formula, system, functional, remark, initial-state O 1s core-level shift (CLS) from the mean O binding energy in the defect-free film [eV], initial-state O 1s core-level binding energy shift relative to the same atom in the defect-free structure [eV]
amorphous InGaZnO4 with a low mass density of 5.24 g cm⁻³, "O atom (bonded to 1 Ga and 3 Zn; 3.07 Å from the defect) at an O vacancy holding one H (charge +1; as H on metal; the missing O was bonded to 1 Ga and 2 Zn; nearest metals Ga at 1.6 Å, Zn at 2.0 Å, Zn at 2.1 Å, Zn at 3.4 Å and Ga at 3.6 Å)", DFT (r2SCAN), "not checked against measurements; a learned potential made the glass; without the cell's charged background, about 0.2 eV higher per unit of positive charge; with the core hole its sign may differ", 0.41, 0.13